r²SCAN gives LuRh3B2 (P6/mmm) a volume-normalized absorption cross section of a small nanosphere in water (400–700 nm) of 18 μm²/μm³ and a volume-normalized absorption cross section of a small nanosphere in water (700–1350 nm) of 4.0 μm²/μm³. r²SCAN predicts that Ca$_2$Mg$_6$Zn (C2/m, #12) has an interband part of Im ε(ω) at a photon energy of 0.5 eV of 119, an interband part of Im ε(ω) at a photon energy of 0.75 eV of 86, an interband part of Im ε(ω) at a photon energy of 1 eV of 48, an interband part of Im ε(ω) at a photon energy of 1.25 eV of 28, an interband part of Im ε(ω) at a photon energy of 1.5 eV of 19 and an interband part of Im ε(ω) at a photon energy of 2 eV of 9.4. r²SCAN gives SrPd$_4$Au$_2$ (I4/mmm, #139) an elastic stiffness C11 of 164 GPa, an elastic stiffness C12 of 115 GPa, an elastic stiffness C13 of 86.3 GPa, an elastic stiffness C33 of 214 GPa, an elastic stiffness C44 of 32.5 GPa and an elastic stiffness C66 of 49.8 GPa. r²SCAN gives Ca3Ta3MoN8 (R-3m) a Ta 5d PDOS per atom integrated over occupied states of 2.7, a normalized first moment of the occupied Ta 5d projected density of states about E$_F$ of -5.05 eV, a Mo 4d PDOS per atom integrated over occupied states of 4.2, a normalized first moment of the occupied Mo 4d projected density of states about E$_F$ of -3.75 eV, a N 2p PDOS per atom integrated over occupied states of 4.3 and a normalized first moment of the occupied N 2p projected density of states about E$_F$ of -4.25 eV.